Computed values

r2SCAN on HSE06 geometries predicts that a pair made of titanium on the hafnium site and interstitial oxygen (Ti_Hf–O_i) in m-HfO2 (charge -1, spin 1/2, about C1 symmetry, nucleus: O with 3 Hf at 2.05 to 2.10 Å, 4.43 Å from the atom with the most spin) (remark: this charge is never the stable one; the sign means little, as η is near 1) has an oxygen-17 quadrupole coupling constant (QCC) of -0.70 MHz.
r2SCAN on HSE06 geometries predicts that interstitial W in α-Al2O3 in R-3c (charge +2, spin 1, about S6 symmetry, nucleus: O with 4 Al at 1.86 to 2.00 Å, 3.3 Å from the atom with the most spin, mean of 6 alike) has an oxygen-17 quadrupole coupling constant (QCC) of 2.22 MHz and an integrated spin magnetization in the atom's Voronoi volume of 0.002 electrons.
r2SCAN on HSE06 geometries predicts that N on O's site next to Sr on Zr's site in monoclinic ZrO2 in P21/c (charge +2, spin 1/2, on the O site with 3 Zr at a mean 2.09 Å, about C1 symmetry, nucleus: O with 1 N at 1.36 Å and 3 Zr at 2.26 to 2.42 Å, 1.36 Å from the atom with the most spin) has an oxygen-17 quadrupole coupling constant (QCC) of -12.2 MHz and an integrated spin magnetization in the atom's Voronoi volume of 0.117 electrons.